Simulation summary

LC-ωPBE-D3(BJ)/SMD//B3LYP-D4 run on aqueous cleavage of the Si-O bond of Si(C3H7)(OH)2-OSiH3 (a cluster model of a low-k film or a silane's monolayer) by F⁻, 3 further explicit waters, etchant at 1 mol/L, associative path (remark: this method missed its lab check; the change with temperature is unreliable) finished: log10 of the per-bond transition state theory rate in s⁻¹ at 80 °C in 1 M etchant = -0.4